Q: What does r²SCAN+rVV10 give for BiGaTiS5 in P3, #143?
A: The net magnetic moment is 0.00 μB/atom.

Q: What does r2SCAN meta-GGA give for FeIr2B in P-6m2, #187?
A: The net magnetic moment is 0.83 μB/atom.